Computed values

| formula | case | method | result |
|---|---|---|---|
| the fourth intermediate in the aqueous cleavage of the Si-N bond of Si(NH2)2(OH)-NHSiH3 (a cluster model of silicon nitride) by HF2⁻ with NH4⁺ | 3 further explicit waters, etchant at 1 mol/L, its parts already together, associative path; at this point: adduct | B3LYP-D4/C-PCM | r(Si–N_leaving) 1.929 Å |
| the eighth transition state in the aqueous cleavage of the Si-N bond of Si(NH2)3-NHSi(OH)3 (a cluster model of silicon nitride) by HF with H3O⁺ | 3 further explicit waters, etchant at 1 mol/L, its parts already together, associative path; at this point: Si-N breaks | B3LYP-D4/C-PCM | r(Si–N_leaving) 2.821 Å; absolute value of the imaginary frequency 82 cm-1 |